Measurements on BaMgSi (P4/nmm) find a density of 3.81 g/cm³ (anti-PbFCl type, directly measured density). According to DFT-r2SCAN, BaMgSi [P4/nmm, #129] has a density of 3.70 g/cm3, an energy relative to the most stable decomposition products of -98 meV/atom, an energy of cohesion of 3.28 eV per atom and a density of states at the Fermi level of 0.08 per eV per atom.
According to DFT-r2SCAN, a (001)-oriented AgCa₂Pd₂ surface [Immm, #71] has an OH adsorption energy (r2SCAN) of -1.96 eV, an OOH adsorption energy (r2SCAN) of 1.22 eV and a r2SCAN adsorption energy difference (OH minus OOH) of -3.179 eV.